Calculated properties

HSE06 on r2SCAN geometries gives an O atom (bonded to 4 Zn; 2.85 Å from the defect) at an O vacancy holding one H (charge -1; as H on metal; the missing O was bonded to 1 Ga and 2 Zn; nearest metals Ga at 1.5 Å, Zn at 1.5 Å, Zn at 1.9 Å, Zn at 3.1 Å and Zn at 3.2 Å) in non-crystalline Ga-Zn oxide of metal composition Ga:Zn = 1:5 (remark: such values missed their lab check; a learned potential made the glass; it may ionize in a larger cell; metals trap two of the electrons, and in HSE06 such forms are almost never as stable as charge +1) a quadrupole coupling C_Q of ¹⁷O of 5.01 MHz. r2SCAN+rVV10 predicts that a 4-atom Co cluster on bare α-MoO3(010) (lowest form found, unreacted with the surface) (remark: this method missed its lab check; an atom lies within the surface; may include a change of the surface itself; includes the cost of raising sunken adatoms to the surface; the flat form isn't level) has a binding energy per atom against isolated adatoms (positive if bound) of -0.55 eV and an energy to detach one atom as an isolated adatom of -0.40 eV. PBEsol predicts that RuAl (CsCl-type) Σ7(321)[-111] STGB with Co substituted for Al (solute coverage of 1.0 nm⁻²) (remark: not checked against measurements) has a segregation energy from the same sort of site in bulk RuAl (negative if bound) (most stable site) of -0.56 eV. r²SCAN gives an O atom (bonded to 1 Ga and 2 Zn; 3.11 Å from the defect) at an O vacancy (charge 0; the missing O was bonded to 1 Ga and 2 Zn; nearest metals Ga at 1.5 Å, Zn at 1.6 Å, Zn at 1.7 Å, Zn at 3.5 Å and Zn at 3.6 Å) in non-crystalline Ga-Zn oxide of metal composition Ga:Zn = 1:1 (remark: such values missed their lab check; a learned potential made the glass) a quadrupole coupling C_Q of ¹⁷O of 5.40 MHz and a field-gradient asymmetry η of 0.71.